Task: estimate the r2SCAN ΔSCF on r2SCAN+rVV10 geometries result for a surface O atom (bonded to H and 3 Y; 0.2 Å above the adsorbate-free surface's top heavy atom) beside reacted EtSH (split into C2H5S (on Y) and H (on O)) on clean Y2O3(111) (bixbyite, space group Ia-3) (surface coverage 0.52 nm⁻²) (remark: its lab check passed, but had no case like this; other products may be lower).
Answer: O 1s core ionization energy (relative to the vacuum level of the surface with no adsorbate, calibrated using one experimental peak) 536.43 eV, O 1s BE shift from the substrate signal 2.62 eV, O 1s initial-state shift vs. the substrate line 1.27 eV and screening component of the substrate-referenced oxygen 1s binding-energy shift 1.35 eV

Q: What does HSE06 ΔSCF on r2SCAN+rVV10 geometries give for a surface O atom (bonded to 2 Hf, and to Ga of the adsorbate; 0.7 Å below the adsorbate-free surface's top heavy atom) beside the adsorbed product of the step O-GaEt2* + H2O → O-GaEt(OH)* + C2H6 (earlier: GaEt3 binds at O-H and loses Et as C2H6) on HfO2(-111) (monoclinic, hydroxylated, 2.3 terminal OH nm⁻² + 2.3 bridging OH nm⁻²) (surface coverage 0.76 nm⁻²) (remark: its lab check passed, but had no case like this; the product may have lower forms)?
A: The O 1s core ionization energy (relative to the vacuum level of the surface with no adsorbate, calibrated using one experimental peak) is 535.13 eV and the O 1s BE shift from the substrate signal is -0.07 eV.

Q: What does PBEsol ΔSCF on r2SCAN+rVV10 geometries give for a surface O atom (bonded to Si, and to Si of the adsorbate; 0.3 Å below the adsorbate-free surface's top heavy atom) beside the adsorbed product of the step O-SiH2Me* + O3 → O-SiHMe(OOOH)* (earlier: SiH3Me binds at O-H and loses H as H2) on (101) face of alpha-cristobalite SiO2 carrying 4.9 hydroxyls per square nanometre as single silanols (surface coverage 0.61 nm⁻²) (remark: its lab check passed, but had no case like this; the product may have lower forms)?
A: The O 1s core ionization energy (relative to the vacuum level of the surface with no adsorbate, calibrated using one experimental peak) is 537.83 eV and the O 1s BE shift from the substrate signal is -0.11 eV.

Task: estimate the HSE06 ΔSCF on r2SCAN+rVV10 geometries result for a surface O atom (bonded to 2 Al, and to Al of the adsorbate; 0.1 Å below the adsorbate-free surface's top heavy atom) beside the adsorbed product of the step O-H* + Al(OiPr)3 → O-Al(OiPr)2* + iPrOH on hydroxylated α-Al2O3 (0001) facet with bridge-bonded OH at a surface concentration of 15.3/nm² (surface coverage 0.73 nm⁻²) (remark: its lab check passed, but had no case like this; the product may have lower forms).
Answer: O 1s core ionization energy (relative to the vacuum level of the surface with no adsorbate, calibrated using one experimental peak) 533.81 eV and O 1s BE shift from the substrate signal -0.35 eV

Q: What does PBEsol ΔSCF on r2SCAN+rVV10 geometries give for a surface O atom (bonded to 2 Ti; 1.5 Å below the adsorbate-free surface's top heavy atom) beside intact adsorbed TiCl4 on hydroxylated anatase TiO2(001), with 4.7 terminal OH per nm² (coverage 0.78 per nm²) (remark: its lab check passed, but had no case like this; the real surface's full reconstruction is left out; a bond of the surface opens)?
A: The O 1s core ionization energy (relative to the vacuum level of the surface with no adsorbate, calibrated using one experimental peak) is 535.43 eV and the O 1s BE shift from the substrate signal is -0.26 eV.

Task: estimate the HSE06 ΔSCF on r2SCAN+rVV10 geometries result for a surface O atom (bonded to H and Zn, and to Si of the adsorbate; donating an H bond to O; 0.6 Å above the adsorbate-free surface's top heavy atom) beside intact adsorbed trisilylamine on hydroxylated wurtzite ZnO(0001) surface with 5.6 OH per nm² in bridge sites (surface coverage 0.92 nm⁻²) (remark: its lab check passed, but had no case like this; the slab has an unscreened polarization field; the slab's own field lowers the top's lines by roughly 0.2 eV against the substrate's; at best metastable, as a reacted form is lower; a bond of the surface opens).
Answer: O 1s core ionization energy (relative to the vacuum level of the surface with no adsorbate, calibrated using one experimental peak) 534.49 eV and O 1s BE shift from the substrate signal 1.37 eV

Q: What does LAK ΔSCF on r2SCAN geometries give for an O atom (bonded to 1 C at 1.30 Å, 1 Ti at 2.08 Å and 1 Zr at 2.18 Å; bonded to the added C; 1.7 Å into the monoclinic ZrO2(010) from the electrode's outer plane) at interstitial C (1.3 Å outside the electrode's outer plane) in a stack of monoclinic ZrO2(010) between TiN(001) electrodes with 5.5 more O per nm² (remark: atoms' shifts narrowly missed their lab check; one small model of the interface; the oxide's binding energies are probably too high)?
A: The O 1s XPS peak position in binding energy (EF = 0, calibrated to one measured peak) is 532.68 eV.

Q: What does r2SCAN ΔSCF on r2SCAN+rVV10 geometries give for an O atom (in OH; bonded to H, and to Si of the surface) of reacted H2O2 (split into OH (on Ge and Si) and OH (on Si)) on clean, dimerized Si0.5Ge0.5(100) with p(2x2) dimer buckling (surface coverage 0.82 nm⁻²) (remark: one random arrangement of the alloy; other products may be lower)?
A: The O 1s core ionization energy (relative to the vacuum level of the surface with no adsorbate, calibrated using one experimental peak) is 537.15 eV.